{"compound": "Mo3STe5", "space_group": "P3m1", "method": "rVV10", "lowest zone-center optical phonon frequency (negative if imaginary) [cm-1]": 12.02}
{"compound": "BaPbTe2 (barium lead telluride)", "space_group": "R3m", "method": "GGA-PBEsol", "atomic volume [Å3/atom]": 37.6}